Compound; Symmetry; Case; Theory; Adsorption energy of S by HSE06+D4 [eV]
eta2-CuAl; C2/m; (010) surface; the study of adsorption in HSE06+D4 (starting from r2SCAN's structures); -1.97
calcium silver indium telluride (Ca2AgInTe4); I-42m, tetragonal; (102) slab; the study of adsorption in HSE06+D4 (starting from r2SCAN+rVV10's structures); -0.56